First-principles data

| crystal | space group | theory | mean Bader basin volume (N) [Å³] | mean Bader basin volume (H) [Å³] | mean Bader basin volume (Cd) [Å³] | mean Bader basin volume (C) [Å³] | mean Bader basin volume (O) [Å³] |
|---|---|---|---|---|---|---|---|
| C20H28Cd3N2O20 | P-1 | r²SCAN+rVV10 | 11.2 | 3.2 | 14.5 | 8.3 | 16.5 |